Calculated properties

According to r2SCAN, ζ-Cu10Sn3 [P6_3/m, No. 176] has a bulk modulus of 129 GPa. At the r2SCAN level, ZrV15P64 [C2] shows a bulk modulus of 83 GPa. At the r2SCAN level, SrIr2Al5 [Immm, No. 71] shows a bulk modulus of 65 GPa. At the r2SCAN level, Li3PS4 [I-42m] shows a bulk modulus of 35 GPa. According to r2SCAN, Li4F3 [P4/nmm, No. 129] has a bulk modulus of 37 GPa. According to r2SCAN, HoPt3 [Pm-3m, No. 221] has a bulk modulus of 194 GPa. At the r2SCAN level, Mg2IrSi [P6_3/mmc, No. 194] shows a bulk modulus of 117 GPa. According to r2SCAN, ZrTi2O [Cmmm, No. 65] has a bulk modulus of 152 GPa. According to PBEsol, Na2NiH4 [I4/mmm, No. 139] has a bulk modulus of 39 GPa. At the r2SCAN level, Ba2WO5 [Pnma, No. 62] shows a bulk modulus of 90 GPa. At the r2SCAN level, Nb3Mo5 [Im-3m, No. 229] shows a bulk modulus of 239 GPa. According to r2SCAN+rVV10, SrIrIn4 [Pmma] has a bulk modulus of 70 GPa.